TaCo<sub>2</sub>Sn (Fm-3m) was studied in GGA-PBEsol, where its ρ equals 12.35 g/cm^3, its mean nearest-neighbour (NN) spacing equals 2.632 angstrom, its lattice parameter a equals 6.078 angstrom and its avg. NN distance at the Ta site (8 neighbors) equals 2.632 angstrom.
RhPtAl<sub>2</sub> (P4/mmm) was studied in GGA-PBE, where its formation enthalpy equals -1.0 eV/atom.